1. Ba₃(BO₃)As [P6₃/mmc, No. 194], iron dopant on a barium site (Fe_Ba), crystallographic site 2b, atomic coordinates (0, 0, 0.25): r²SCAN with HSE06 band edges E_c − ε(2−/−) 0.10 eV
2. Ca₃Ti₂O₇ [Cmc2₁, No. 36], niobium dopant on a titanium site (Nb_Ti): DD-RSH-CAM (remark: further charges may be stable) E_c − ε(0/+) 0.43 eV